| Crystal | Space group | Case | Theory | Remark | top zone-centre optical mode [cm⁻¹] |
|---|---|---|---|---|---|
| Sc₃InN₄ | No. 221 | - | DFT (r2SCAN) | without LO-TO splitting | 544 |
| In₄PAsSb₂ | No. 25 | -0.5% (001) biaxial strain | optPBE-vdW | without LO-TO splitting | 267 |
| Y4AuZn | P4/mmm | - | WC | without LO-TO splitting | 150 |
| Ti₂TaMo₃ | No. 65 | uniaxial strain ∥ [100]: +2%, transverse dimensions constant | PET-OMAD-S (machine-learned potential) | without LO-TO splitting | 263 |